The (110) surface of ZrNiBi in F-43m (6.6 Å film) was studied in HSE06, where its workfunction equals 3.94 eV. The (100) surface plane of tetragonal MoZr₂Ge₂ in P4/mbm (6.8 Å thick film) was studied in rev-vdW-DF2, where its workfunction equals 4.14 eV. Within r2SCAN, the (11-20) surface of CaCuZnAl in R3m (4.2 Å film) is found to have a workfunction of 3.77 eV. The (101) surface plane of tetragonal PtMo₄Ta₅ in P4/mmm (12.6 Å thick film) was studied in r2SCAN+SOC (remark: doubtful: the cells may differ in a second way, such as a distortion that only some of them made, so their differences needn't come from the stated change), where its workfunction equals 3.78 eV. Within PBEsol, the (010) surface of Co6GaAl5 in Cmmm (6.0 Å film) is found to have a workfunction of 4.93 eV. A (100)-oriented film of La₃GeN (thickness ≈ 10 Å, indices referred to the ordered cell) was studied in r2SCAN, where its workfunction equals 2.06 eV. Within r2SCAN, a (001)-oriented film of Zn₃Cu₂Au₄ (thickness ≈ 12 Å, indices referred to the ordered cell) is found to have a workfunction of 4.58 eV. Within PBEsol, the (100) surface plane of tetragonal CoUP₂ in P4/nmm (3.6 Å thick film) is found to have a workfunction of 4.41 eV. The (001) surface of Ta2Mo3 in P4/mmm (8.0 Å film) was studied in HSE12s, where its workfunction equals 3.72 eV. Within PBEsol, the neutral Te vacancy (V_Te) (6-fold site) in a sheet of ScTe₃ (periodic cell with 32 atoms) (remark: doubtful) is found to have a workfunction of 4.75 eV. The (100) surface plane of monoclinic Ga₂Zn₇Sc₃ in C2/m (8.5 Å thick film) was studied in PBEsol, where its workfunction equals 3.81 eV. Within LDA, the (101) surface plane of tetragonal Zn₅ScMg₄ in P4/mmm (12.8 Å thick film) is found to have a workfunction of 3.94 eV.